According to PBEsol, an atomically thin sheet of ScSbSe3 has a mean distance to the nearest neighbour of 2.693 Å, a height between the outermost atoms of 6.636 Å, a lattice constant a of 3.892 Å, a lattice constant b of 6.818 Å and a mean distance from the Sc site to its 6 nearest neighbours of 2.735 Å. At the PBEsol level, CaMgZn4As4 [P2/m] (+0.75% shear strain between [100] and [010]) shows a mean distance to the nearest neighbour of 2.563 Å, a shortest distance from As to its first shell of neighbours of 2.476 Å and a longest distance from As to its first shell of neighbours of 2.957 Å. According to r2SCAN, HfZr4NbN6 [Cm] (+3% biaxial strain in the (001) plane, other dimensions held) has a mean distance to the nearest neighbour of 2.264 Å, a shortest distance from Nb to its first shell of neighbours of 2.277 Å and a longest distance from Nb to its first shell of neighbours of 2.339 Å. At the PBE level, Ca4Sb2O [I4/mmm] (using the Ca4As2O cell parameters) shows a mean distance to the nearest neighbour of 2.567 Å and a mean distance from the Sb site to its 9 nearest neighbours of 3.184 Å. According to PBE, PbSiCSn [P3m1] (using the GeSiCSn cell parameters) has a mean distance to the nearest neighbour of 2.248 Å and a mean distance from the Pb site to its first shell of neighbours of 2.707 Å. At the r2SCAN level, In2Ga3N5 [R3m] (+4.5% shear strain between [1-100] and [11-20]) shows a mean distance to the nearest neighbour of 1.992 Å, a shortest distance from Ga to its first shell of neighbours of 1.922 Å and a longest distance from Ga to its first shell of neighbours of 2.038 Å. According to PBE, Al2PAs [R3m] (ε_biax = +2.4% in the (0001) plane, all other strains zero) has a mean distance to the nearest neighbour of 2.441 Å, a shortest distance from As to its first shell of neighbours of 2.495 Å and a longest distance from As to its first shell of neighbours of 2.499 Å. At the rVV10 level, an atomically thin sheet of GeSc2SeTe3 shows a mean distance to the nearest neighbour of 2.828 Å, a height between the outermost atoms of 11.05 Å, a lattice constant a of 4.074 Å and a mean distance from the Sc site to its 6 nearest neighbours of 2.948 Å. According to PBEsol, ScAlO3 [R32] (using the GaAlO3 cell parameters) has a mean distance to the nearest neighbour of 1.892 Å and a mean distance from the Sc site to its 6 nearest neighbours of 2.043 Å. At the PBEsol level, TiO2-II [Pbcn] (+1% biaxial strain in the (010) plane, other dimensions held) shows a mean distance to the nearest neighbour of 1.881 Å, a shortest distance from Ti to its first shell of neighbours of 1.881 Å and a longest distance from Ti to its first shell of neighbours of 2.097 Å. At the PBE+D3(BJ) level, Ga8Se7S [Cm] (+2.25% shear strain between [100] and [010]) shows a mean distance to the nearest neighbour of 2.442 Å, a shortest distance from Ga to its first shell of neighbours of 2.374 Å and a longest distance from Ga to its first shell of neighbours of 2.496 Å. At the PBEsol level, SrPbTiSnO6 [Pmmm] (on the lattice of BaSrTiSnO6) shows a mean distance to the nearest neighbour of 2.146 Å and a mean distance from the Pb site to its 12 nearest neighbours of 2.852 Å. According to PBE, TiN (+1.5% [001]/[110] shear strain) has a mean distance to the nearest neighbour of 2.123 Å, a shortest distance from Ti to its first shell of neighbours of 2.123 Å and a longest distance from Ti to its first shell of neighbours of 2.123 Å. According to PBE+D3(BJ), TaWMo2Se8 [Pmm2] (+2.25% [100]/[001] shear strain) has a mean distance to the nearest neighbour of 2.536 Å, a shortest distance from W to its first shell of neighbours of 2.533 Å and a longest distance from W to its first shell of neighbours of 2.548 Å. At the r2SCAN level, Zn3S2Se [I-4m2] (ε_biax = -1.5% in the (001) plane, all other strains zero) shows a mean distance to the nearest neighbour of 2.335 Å, a shortest distance from Zn to its first shell of neighbours of 2.321 Å and a longest distance from Zn to its first shell of neighbours of 2.407 Å. At the PBEsol level, ScInGa2O6 [R3] (+3% [1-100]/[11-20] shear strain) shows a mean distance to the nearest neighbour of 1.966 Å, a shortest distance from In to its first shell of neighbours of 2.102 Å and a longest distance from In to its first shell of neighbours of 2.267 Å.